{"compound": "H-covered Si(001)-2×1, with its top three layers of Ge", "system": "reaction H* + H* → H2(g) (recombinative desorption) at the two atoms of one dimer (Ge-H and Ge-H), 2.36 nm² cell", "method": "HSE06-D3(BJ)//r2SCAN+rVV10 with a ωB97M-V cluster correction", "remark": "not checked against measurements; other bonds change too; the surface rearranged as it relaxed", "reaction energy (to the separated products) [eV]": 1.49, "reaction energy (to the adsorbed products, before desorption) [eV]": 1.39, "desorption energy of the gaseous product [eV]": 0.10}